Calculated properties

## Cl-terminated m-HfO₂(1̄11) (9.2 Cl nm⁻²), ligand transfer Cl* + HBr → Br* + HCl, which hands Br to a top Hf atom (originally bonded to 4 O and 3 Cl), cell area 1.31 nm²
r2SCAN+rVV10 results
remark: a far lower form of the product probably exists; includes the strain of a crowded layer
length of the newly formed Br-Hf bond in the product: 2.69 Å

## the aqueous cleavage of the Si-Si bond of Si(SiH3)2(OH)-SiH3 (a cluster model of silicon) by two HF, 3 further explicit waters, etchant at 1 mol/L, its parts already together, associative path
ωB97M-V/SMD//B3LYP-D4 results
remark: this method missed its lab check
E_el(reactant complex) − E_el(separated reactants): -25.3 kJ mol⁻¹

## Si(001)-(2×1):H surface (termination intact outside the sites involved), band of the symmetric Si-H stretch of SiH3 bonded to Si (one mode per cell) at the reacting site after the step SiH3Cl(g) → SiH3* + Cl* (at the two atoms of one dimer (bare Si and bare Si)), simulation cell of 2.4 nm²
rev-vdW-DF2 results
remark: not checked against measurements; the product may have lower forms
infrared intensity per cell for polarization perpendicular to the surface: 14 km/mol

## reaction AlH(Cp)* → Al(Cp)* + H* on Al/Ir-terminated IrAl(110)
harmonic transition-state theory on RPBE//rev-vdW-DF2 results
remark: an adsorbate's ring lies on the surface, and has nearly left its metal; DFT didn't follow the whole path
base-10 logarithm of the forward reaction rate constant in s⁻¹ at 200 °C: 5.9
base-10 logarithm of the forward reaction rate constant in s⁻¹ at 300 °C: 7.1
base-10 logarithm of the forward reaction rate constant in s⁻¹ at 400 °C: 8.0

## α-cristobalite SiO₂(101) slab bearing 4.9 single silanols (≡Si-OH) per square nanometer of surface, band of the O-H stretch of hydrogen-bonded OH bonded to Si (one mode per cell) at the reacting site after the step O-HfCl(OH)2* + H2O → O-Hf(OH)3* + HCl (earlier: HfCl4 binds at O-H and loses Cl as HCl, then H2O replaces the grafted group's Cl with OH, releasing HCl (twice)), simulation cell of 1.6 nm²
DFT-PBEsol results
remark: not checked against measurements; the product may have lower forms
infrared intensity per cell for polarization perpendicular to the surface: 240 km/mol

## MgZnO2 (space group Pmc21), Cu on Mg's site, an ordered alloy, in the growth that favours it most, with chemical potentials relative to the elements of 0 eV for Cu and -4.38 eV for Mg
r2SCAN with HSE06 band edges results
remark: the host itself is unstable; the chemical potentials are unsure; the defect may not keep this charge in a larger cell; not checked against measurements
E_f(q = +2, E_F = E_VBM): -0.07 eV

## bare m-ZrO₂(1̄11) surface, N atom (bonded to 2 C and Ti; one of 2 alike) of intact adsorbed Ti(NMe2)4, 0.75 nm⁻² coverage
PBEsol ΔSCF on r2SCAN+rVV10 geometries results
remark: not checked against measurements
N 1s core-level shift with respect to N bound to 2 C and Ti in gaseous Ti(NMe2)4: -0.33 eV

## carbon (space group Fd3̄m), v_C-Hᵢ associate, N↑ − N↓ equivalent to 0 μB at q = +1 and 1 μB at q = 0
DFT-HSE06 results
remark: may be a broken-symmetry spin state; such values missed their lab check
FWHM at 0 K of the luminescence from electron capture by a centre of charge +1: 0.26 eV
emission linewidth at 0 K for hole capture by the 0 charge state: 0.24 eV

## elementary step SiH₃Cl* → SiH₂Cl* + H* on tetragonal WSi₂(112) (Si termination) with N(CH₃)₂ pre-adsorbed at 4.0 per nm², A = 1.24 nm²
harmonic transition-state theory on rev-vdW-DF2 results
remark: this method missed its lab check on clean surfaces' barriers
base-10 logarithm of the forward reaction rate constant in s⁻¹ at 200 °C: 4.6
base-10 logarithm of the forward reaction rate constant in s⁻¹ at 300 °C: 5.8
base-10 logarithm of the forward reaction rate constant in s⁻¹ at 400 °C: 6.7
log₁₀(k_−1/s⁻¹), reverse step, per site with θ = 1 for each reacting adsorbate, T = 300 °C: 1.7
log10(reaction probability per collision from the gas) at 300 °C, site blocking by the layer ignored: -7.0

## extra C atom at an interstitial site near the amorphous HfO₂/amorphous In₃GaZn₂O₈ interface, 0.9 Å into the amorphous In3GaZn2O8 from interface 2, bonded to 3 O at charge +4, bonded to 1 In + 2 O at charge +2
TASK results
remark: one site in one model; a metastable level in HSE06; the glass itself may hold the carrier; includes a wider rearrangement of the stack; not converged with the cell's size; the same calculation in HSE06 missed its lab check
(+3/+2) charge transition level above the a-In₃GaZn₂O₈ VBM: 1.34 eV

## gallium nitride, Cd_Ga-O_N associate, charge 0, atom: Cd with 3 N at 2.16 Å and 1 O at 2.28 Å, part of the defect
PBEsol ΔSCF on r2SCAN geometries results
remark: such values missed their lab check, which had only other elements
ΔE_B(Cd 3d) relative to Cd_Ga (q = -1): 0.78 eV

## gaseous SF2, name: sulfur difluoride
binary-encounter-Bethe (BEB) theory on G0W0 levels//ωB97X-D3(BJ) results
remark: not checked against measurements
electron-impact total ionization cross section (TICS) at 100 eV: 5.46 Å²
electron-impact total ionization cross section (TICS) at 200 eV: 4.77 Å²
electron-impact total ionization cross section (TICS) at 500 eV: 3.03 Å²
electron-impact total ionization cross section (TICS) at 1000 eV: 1.90 Å²

## amorphous In-Ga mixed oxide with a molar In-to-Ga ratio of 1:5, O atom (bonded to 3 Ga; 2.93 Å from the defect) at an O vacancy (charge 0; the missing O was bonded to 3 Ga; nearest metals Ga at 1.5 Å, Ga at 2.0 Å, Ga at 2.1 Å, In at 3.5 Å and Ga at 3.7 Å)
HSE06 on r2SCAN geometries results
remark: such values missed their lab check; a learned potential made the glass
¹⁷O quadrupole coupling constant (C_Q): 4.73 MHz

## polar orthorhombic (Pca21) Hf0.5Zr0.5O2 with Ba on 6.25% of the cation sites and compensating vacancies on 3.12% of the O sites, (001) film at 0% biaxial strain, one quasi-random Hf15Zr15Ba2O62 cell
DFT-PBEsol results
remark: not checked against measurements
tr(ε^S)/3 (static, relative): 24.9
ε_⊥ (static, normal to the film plane, fixed strain): 26.9
ε_∞ (mean): 5.26
static relative permittivity ε_r along the long axis a at constant strain: 22.6
static dielectric constant along b at fixed strain: 25.3
static dielectric constant along the polar c axis at fixed strain: 26.9

## ordered GeSe₀.₇₅S₀.₂₅ (space group P1̄), Sn_Se center, ordered compound, not a random alloy, Wyckoff site 2i, 3 × Ge at d_avg = 2.57 Å
DD-RSH-CAM results
remark: a charge may not be stable; a lower state may be missing
trap level E_t − E_v (0/-): 0.82 eV
trap depth E_c − E_t (0/-): 0.59 eV
trap level E_t − E_v (-/2-): 0.94 eV
trap depth E_c − E_t (-/2-): 0.47 eV

## GaSb (F-43m) with Si replacing 1.56% of the Ga atoms (2.7×10²⁰ cm⁻³), neutral dopants in a periodic supercell, lattice constants fixed at the undoped r2SCAN+rVV10 values, without SOC
DFT-r2SCAN results
remark: not checked against measurements
L-valley offset from the conduction band edge in the undoped material: 0.194 eV
Δ(E_L − E_c) of the L conduction valley on doping: 0.045 eV
CBM-referenced energy of the pristine host's conduction valley at 0.81 of the Γ→X path: 0.558 eV
(E_Δ − E_c)_doped − (E_Δ − E_c)_undoped for the conduction valley at k = 0.81 ΓX: 0.031 eV